Computed values

r2SCAN+rVV10 run on Na3HgBi (P21/m, #11) finished: density = 5.91 g/cm³, energy above competing phases = 20 meV/atom, cohesive energy = 1.73 eV/atom, states at Fermi level = 0.11 per eV per atom
r2SCAN run on ZrNbO4F (P2221) finished: density = 4.75 g/cm³, energy above competing phases = 37 meV/atom, cohesive energy = 6.82 eV/atom
r2SCAN+D4 run on GaS2 (P-1, #2) finished: density = 3.31 g/cm³, energy above competing phases = 120 meV/atom
r2SCAN run on Tl2HgSnTe4 (I-42m, #121) finished: density = 7.58 g/cm³, energy above competing phases = -6 meV/atom, cohesive energy = 2.42 eV/atom